DFT results

hexagonal Hf3Rh2Zn3 (space group P-62m) by DFT (r2SCAN) -> formation energy -0.54 eV/atom
monoclinic RbHf2Cl9 (space group P2/c) by r2SCAN+rVV10 -> formation energy -2.24 eV/atom
monoclinic Mn5Si2O10 (space group P21/c) by r2SCAN+U -> formation energy -2.41 eV/atom
monoclinic CaAgBr4 (space group P21/c) by r2SCAN+rVV10 -> formation energy -1.27 eV/atom
rhombohedral Sr12RhAu6 (space group R-3) by DFT (r2SCAN) -> formation energy -0.55 eV/atom
Co3Zn5 (space group Fmmm) by DFT (r2SCAN) -> formation energy 0.00 eV/atom
cubic BaScMg4 (space group F-43m) by DFT (r2SCAN) -> formation energy 0.03 eV/atom
tetragonal Rb2TlZn2F7 (space group I4/mmm) by DFT (r2SCAN) -> formation energy -2.65 eV/atom
monoclinic PdAuTeO6 (space group C2/c) by DFT (r2SCAN) -> formation energy -0.55 eV/atom
rhombohedral EuNbF6 (space group R-3m) by DFT (r2SCAN) -> formation energy -3.58 eV/atom
cubic Ti6Pt7Al16 (space group Fm-3m) by DFT (r2SCAN) -> formation energy -0.88 eV/atom
monoclinic Na3UNp2S6 (space group C2/m) by DFT (r2SCAN) -> formation energy -1.87 eV/atom
monoclinic Ca3Mg2Pd4 (space group C2/m) by DFT (r2SCAN) -> formation energy -0.63 eV/atom
triclinic Li3Ni(BO3)2 (space group P-1) by r2SCAN+U -> formation energy -2.18 eV/atom
monoclinic Li2CoCr2O6 (space group C2/m) by r2SCAN+U -> formation energy -2.01 eV/atom
monoclinic KAgY2Br8 (space group P2/m) by r2SCAN+rVV10 -> formation energy -1.78 eV/atom
monoclinic VMnSi4 (space group C2/m) by DFT (r2SCAN) -> formation energy -0.31 eV/atom
tetragonal RbCaBrCl2 (space group P4mm) by r2SCAN+rVV10 -> formation energy -2.48 eV/atom
GaAlSn (space group F-43m) by DFT (r2SCAN) -> formation energy 0.14 eV/atom
triclinic C20H5F5 (space group P-1) by r2SCAN+rVV10 -> formation energy 0.00 eV/atom
LaPdGa2 (space group R-3m) by DFT (r2SCAN) -> formation energy -0.80 eV/atom
Ba2EuNbO6 (space group C2/c) by DFT (r2SCAN) -> formation energy -3.19 eV/atom
tetragonal Ca2AgBi (space group P4/mmm) by r2SCAN+rVV10 -> formation energy -0.64 eV/atom
Ba4La3F17 (space group P1) by DFT (r2SCAN) -> formation energy -4.36 eV/atom
tetragonal Cu2Au4Al (space group I4/mmm) by DFT (r2SCAN) -> formation energy -0.15 eV/atom
monoclinic Sc3IrGa3 (space group C2/m) by DFT (r2SCAN) -> formation energy -0.78 eV/atom
ThBeSn (space group P63/mmc) by DFT (r2SCAN) -> formation energy -0.47 eV/atom
tetragonal Ba2MgZn3Si4 (space group P-4m2) by DFT (r2SCAN) -> formation energy -0.31 eV/atom
hexagonal La3RhPd2In3 (space group P-62m) by DFT (r2SCAN) -> formation energy -0.86 eV/atom
K2MnCl5 (space group I4mm) by r2SCAN+U+rVV10 -> formation energy -1.75 eV/atom
MgAg5Au5 (space group P-1) by DFT (r2SCAN) -> formation energy -0.09 eV/atom
monoclinic RuRh2Pt3 (space group P21/m) by DFT (r2SCAN) -> formation energy -0.01 eV/atom